Calculated properties

[r2SCAN] Ni3Ag3Au2In16 [I222, No. 23]: mean interatomic distance between nickel and its 10 nearest neighbouring atoms = 2.820 Å